DFT results

When palladium silicide (Pd$_2$Si) [P$\bar{6}$2m] (Si excess of 0.2 at.%) is calculated with r2SCAN + transition-state theory with r2SCAN vibrations (remark: this method missed its lab check on diffusion in compounds; the vibrations may not be converged with the k-points; a lower path may exist; the crystal distorts easily, so it may depend on the cell; may be far off, as the crystal is nearly unstable), the log10 of the net-transport (not tracer) diffusivity of whole formula units in cm²/s at 100 °C (in the basal plane) is -31.9, the log10 of the net-transport (not tracer) diffusivity of whole formula units in cm²/s at 300 °C (in the basal plane) is -21.2, the log10 of the net-transport (not tracer) diffusivity of whole formula units in cm²/s at 400 °C (in the basal plane) is -18.2 and the prefactor of the net-transport (not tracer) diffusivity of whole formula units (in the basal plane) is 0.06 cm²/s. When CH$_3$-precovered (8.2 nm⁻²), Al-terminated θ-CuAl$_2$(001) with adsorbed CH$_4$ (supercell area of 1.46 nm²) is calculated with rev-vdW-DF2, the net Bader charge on the adsorbate is -0.01 e, the work function change on adsorption is -0.01 eV and the highest harmonic wavenumber of the adsorbate is 3059 cm-1. We ran r2SCAN+rVV10//rev-vdW-DF2 on the reaction Ti(CH3CH(CH3)O)2(NH3)* → Ti(CH3CH(CH3)O)(NH3)* + CH3CH(CH3)O* on N/Ti-terminated TiN(100) (remark: this method puts whole depositions too far uphill) and found that its reaction energy (each species adsorbed separately) is 1.49 eV. When the reaction Al* + pyridine(g) → Al(py)* (py = pyridine) at a top Al atom (originally bonded to 3 F and 3 O) on fluorinated (0001)-oriented alpha-phase Al$_2$O$_3$, fluorine areal density 10.2×10¹⁴ cm⁻² (rebuilt surface geometry, in-plane cell area 1.37 nm²) is calculated with RPBE//r2SCAN+rVV10 (remark: not checked against measurements; a state may be metastable; the starting site has a lower form; the surface has many rebuilt forms, and lower ones may exist), the reaction energy of the ligand's uptake is -1.37 eV.